Calculated properties

PBEsol on HSE06 geometries run on monoclinic ZrO₂, Ni_Zr, charge +1, spin 1/2, about C1 symmetry, nucleus: Zr with 7 O at 2.04 to 2.42 Å, 2.42 Å from the atom with the most spin (remark: a lower, rearranged state exists) finished: Voronoi spin population of the atom = -0.009 electrons
GGA-PBEsol run on CoSi2 (Fm-3m), randomly placed Ir atoms on Co sites, 12.1 per 100 lattice sites, or 36% of the Co sites (remark: a cell changed shape, which a film might not allow) finished: typical Ir–Ir NN distance = 3.65 Å, typical separation of Ir from its nearest Co neighbour = 3.78 Å, typical separation of Ir from its nearest Si neighbour = 2.40 Å, typical Co–Co NN distance = 3.73 Å, typical separation of Co from its nearest Si neighbour = 2.27 Å, typical Si–Si NN distance = 2.56 Å
rev-vdW-DF2 run on Ni(C₂H₄)Cl adsorbed on the Al-terminated Ni₂Al₃(101̄1) surface (remark: a bond is so stretched that an adsorbate may be little more than its pieces) finished: Bader charge on the adsorbate (net) = -3.32 e, adsorbate-induced work function change, one adsorbate per 1.21 nm² = 0.38 eV, upper end of the adsorbate's harmonic vibrational spectrum = 2946 cm⁻¹
r²SCAN run on amorphous In-Ga-Zn oxide (In:Ga:Zn = 1:3:6), O atom (bonded to 1 In and 3 Zn; 3.79 Å from the defect) at interstitial H (charge -1; as H on metal; nearest metals Zn at 1.6 Å, Zn at 1.8 Å, Zn at 2.6 Å, Ga at 2.9 Å and Ga at 3.4 Å) (remark: not checked against measurements; a learned potential made the glass; usually not the lowest form at this charge; includes a lasting rearrangement of the glass; without the cell's charged background, about 0.2 eV higher per unit of positive charge; with the core hole its sign may differ) finished: initial-state O 1s binding energy relative to the average for oxygen in the defect-free film = -0.58 eV, initial-state O 1s core-level binding energy shift relative to the same atom in the defect-free structure = 0.01 eV
rev-vdW-DF2 run on adsorbate-free GaN(101̄0), ordered monolayer of the carboxylic acid C12H25NO2 (R-COOH → RCOO* + H*, R = 11-aminoundecyl, H* on a surface anion), molecular coverage 2.43 nm⁻², 2 per periodic cell (remark: this kind of calculation missed its lab check) finished: adlayer thickness from the outermost atom of the uncoated surface to that of the adsorbates, disregarding hydrogen = 8.5 Å
PBEsol ΔSCF on r2SCAN+rVV10 geometries run on bare Pt(111), N atom (in NH; bonded to H, and to 3 Pt of the surface) of the adsorbed product of the step NH2* → NH* + H* (earlier: NH2 is adsorbed alone), coverage 0.94 per nm² (remark: the program warned about the relaxation's electronic state; the product may have lower forms) finished: N 1s core-level binding energy relative to E_F (calibrated against one experimental peak) = 398.30 eV
r²SCAN run on amorphous Ga-Zn-O with Ga:Zn = 1:2, O atom (bonded to 1 Ga and 2 Zn; 2.82 Å from the defect) at an O vacancy holding one H (charge -1; as H on metal; the missing O was bonded to 3 Ga; nearest metals Ga at 1.5 Å, Ga at 1.9 Å, Ga at 2.0 Å, Zn at 2.5 Å and Zn at 3.4 Å) (remark: such values missed their lab check; a learned potential made the glass; it may ionize in a larger cell; metals trap two of the electrons, and in HSE06 such forms are almost never as stable as charge +1) finished: NQCC C_Q for ¹⁷O = 4.16 MHz, quadrupolar asymmetry parameter η_Q = 0.37
harmonic transition-state theory on RPBE//rev-vdW-DF2 run on reaction Al(Me-amd)I2* → Al(Me-amd)I* + I* on Al-terminated NiAl(100), Me-amd: N,N'-dimethylacetamidinate (remark: a bond is so stretched that an adsorbate may be little more than its pieces; close to its periodic image, so may depend on the cell's size; no saddle was found on the path) finished: log10 of the forward rate constant in s⁻¹ at 200 °C = 11.3, log10 of the forward rate constant in s⁻¹ at 300 °C = 11.7, log10 of the forward rate constant in s⁻¹ at 400 °C = 11.9